Simulation summary

formula  space group  system  method  remark  result  experimental value
rhombohedral barium titanate  -  substitutional arsenic impurity at the oxygen site  G₀W₀@r²SCAN + r²SCAN relaxation energies  the host's gap is unsure; not converged with the cell's size; not checked against measurements  transition level above valence band (0/-1) 2.68 eV  -
IGZO  No. 10  substitutional phosphorus impurity at the oxygen site, cation-ordered structure, O site coordinated by 2 Ga + 2 Zn (mean distance 2.03 Å), total magnetic moment 1 μB for q = +2 and 0 μB for q = +1  r2SCAN  one charge is never the lowest (negative U); this method missed its lab check  transition level above valence band (+2/+1) 0.43 eV; transition level below conduction band (+2/+1) 1.36 eV  -
zinc-blende GaP  F-43m  Cu on Ga's site  r²SCAN with HSE06 band edges  less sure for a partly filled d or f shell; this method missed its lab check  transition level above valence band (-1/-2) 1.02 eV; transition level below conduction band (-1/-2) 1.24 eV  -
alpha-quartz silica  -  substitutional tin impurity at the silicon site next to a substitutional magnesium impurity at the silicon site, M_tot = 1 μ_B at q = -1, M_tot = 0 μ_B at q = -2, metastable state at q = -2  HSE06  -  transition level above valence band (-1/-2) 3.35 eV; transition level below conduction band (-1/-2) 4.48 eV  -
O2 on Se's site in free-standing monolayer 1T-HfSe2  -  -  rev-vdW-DF2  depends on the cell's size; the same atoms are lower as another defect; one charge is never the lowest in HSE06 (negative U); such values missed their lab check  transition level above valence band (0/-1) 0.20 eV; transition level below conduction band (0/-1) 0.36 eV; transition level relative to the vacuum level (0/-1) -5.49 eV  -
ZB indium phosphide  -  substitutional sodium impurity at the indium site, ground-state structure at each charge state q  HSE06  -  transition level above valence band (-1/-2) 0.52 eV; pressure coefficient of the transition level's height above the valence band (-1/-2) -4 meV/GPa; pressure coefficient of the transition level's depth below the conduction band (-1/-2) 92 meV/GPa  -
cubic diamond (carbon)  -  oxygen on a lattice site next to germanium on a lattice site, ground-state structure at each charge state q  HSE06  -  transition level above valence band (+1/0) 2.05 eV; pressure coefficient of the transition level's height above the valence band (+1/0) -3 meV/GPa; pressure coefficient of the transition level's depth below the conduction band (+1/0) 8 meV/GPa  -
rutile tin dioxide  -  substitutional gold impurity at the tin site  DD-RSH-CAM  spin-orbit coupling matters here, and is left out; less sure for a partly filled d or f shell; a lower state may be missing; the host's gap may be too wide  transition level above valence band (+1/0) 2.57 eV; transition level below conduction band (+1/0) 1.57 eV; transition level above valence band (0/-1) 3.14 eV; transition level below conduction band (0/-1) 1.00 eV  -
2H-molybdenum diselenide  -  zinc interstitial  DD-RSH-CAM  a lower state may be missing; this method missed its lab check  transition level above valence band (+2/+1) 0.51 eV; transition level below conduction band (+2/+1) 0.88 eV; transition level above valence band (+1/0) 0.81 eV; transition level below conduction band (+1/0) 0.58 eV  -
polar orthorhombic hafnium oxide  No. 29  substitutional erbium impurity at the hafnium site  r²SCAN with HSE06 band edges + a polaron self-interaction correction  a charge may not be stable; the host's gap may be too narrow; the carriers probably lie mostly on the host's atoms; this method missed its lab check; 4f levels left out  transition level above valence band (0/-1) 0.81 eV; transition level below conduction band (0/-1) 5.28 eV  -
zinc-blende AlAs  F-43m  interstitial N  DD-RSH-CAM  a lower state may be missing; this method missed its lab check  transition level above valence band (+1/0) 0.35 eV; transition level below conduction band (+1/0) 1.89 eV; transition level above valence band (0/-1) 1.30 eV; transition level below conduction band (0/-1) 0.93 eV; transition level above valence band (-1/-3) 1.80 eV; transition level below conduction band (-1/-3) 0.43 eV  -
3C-silicon carbide  No. 216  substitutional beryllium impurity at the carbon site  DD-RSH-CAM  -  transition level above valence band (0/-1) 1.85 eV; transition level below conduction band (0/-1) 0.59 eV  SiC (6H, P63mc): defect level above the valence band = 320 meV, or 0.32 eV (for Be, 280 to 420 K, acceptor, photoluminescence), defect level above the valence band = 0.6 eV (for Be, acceptor, deep Be centres with adjacent C vacancy)
ferroelectric LiNbO3  R3c  Ta on Li's site  DD-RSH-CAM  spin-orbit coupling matters here, and is left out; less sure for a partly filled d or f shell  transition level above valence band (+4/+3) 4.79 eV; transition level below conduction band (+4/+3) 1.50 eV; transition level above valence band (+3/+2) 5.34 eV; transition level below conduction band (+3/+2) 0.95 eV  -
beta-silicon nitride  -  substitutional mercury impurity at the silicon site, M_tot = 1 μ_B at q = -1, M_tot = 0 μ_B at q = -2  HSE06  -  transition level above valence band (-1/-2) 1.54 eV; transition level below conduction band (-1/-2) 4.23 eV  -
vacant Sn site in free-standing monolayer 1T-SnSe₂  -  -  r²SCAN+rVV10  the carrier is lower when delocalised; such values missed their lab check  transition level above valence band (-1/-2) 1.65 eV; transition level below conduction band (-1/-2) -0.55 eV; transition level relative to the vacuum level (-1/-2) -4.69 eV  -
wurtzite cadmium sulfide  No. 186  magnesium interstitial  DD-RSH-CAM + a hydrogenic model with r²SCAN's band mass  a lower state may be missing; this method missed its lab check  transition level above valence band (+2/+1) 2.69 eV; transition level below conduction band (+2/+1) 0.12 eV; transition level above valence band (+1/0) 2.78 eV; transition level below conduction band (+1/0) 0.03 eV  -
gamma-indium monoselenide  No. 160  silicon interstitial  r²SCAN+rVV10 with HSE06 band edges  a lower state may be missing  transition level above valence band (+2/0) 0.68 eV; transition level below conduction band (+2/0) 0.47 eV  -
diamond cubic silicon  No. 227  niobium interstitial, M_tot = 3 μ_B at q = +2, M_tot = 2 μ_B at q = +1  r2SCAN  this method missed its lab check  transition level above valence band (+2/+1) 0.00 eV; transition level below conduction band (+2/+1) 0.77 eV  Si (Fd-3m): defect level above the valence band = 0.18 eV (single crystal, for Nb, double donor, interstitial, DLTS)
3R-MoS2  R3m  Sb on S's site, on the 3a site with 3 Mo neighbours at a mean 2.40 Å  DD-RSH-CAM  may be too deep; this method missed its lab check  transition level above valence band (0/-1) 0.12 eV; transition level below conduction band (0/-1) 1.26 eV  -
sapphire (alumina)  -  iridium interstitial, M_tot = 0 μ_B at q = +3, M_tot = 1 μ_B at q = +2, metastable state at q = +3  r2SCAN  the same atoms are lower as another defect; this method missed its lab check  transition level above valence band (+3/+2) 3.32 eV; transition level below conduction band (+3/+2) 3.83 eV  -
cubic boron arsenide  -  arsenic-on-boron antisite defect, ground-state structure at each charge state q  HSE06  not checked against measurements  transition level above valence band (+1/0) 1.27 eV; pressure coefficient of the transition level's height above the valence band (+1/0) 1 meV/GPa; pressure coefficient of the transition level's depth below the conduction band (+1/0) -8 meV/GPa  -
tetragonal zirconia  -  substitutional boron impurity at the oxygen site  DD-RSH-CAM  an unsure finite-size correction  transition level above valence band (+5/-3) 5.18 eV; transition level below conduction band (+5/-3) 1.48 eV  -
β-gallium oxide  -  substitutional technetium impurity at the gallium site, Ga site, CN = 4 (O), d_avg = 1.84 Å, M = 1 μB (q = +3), 2 μB (q = +2), metastable at q = +2  DD-r²SCAN  -  transition level above valence band (+3/+2) 1.46 eV; transition level below conduction band (+3/+2) 4.08 eV  -
YAl3N4  Cm  Si on Al's site, an ordered alloy, on the 2a site with 4 N neighbours at a mean 1.96 Å  r²SCAN with HSE06 band edges  a charge may not be stable; the host's gap may be too narrow; this method missed its lab check  transition level above valence band (+1/-1) 3.62 eV; transition level below conduction band (+1/-1) 0.09 eV  -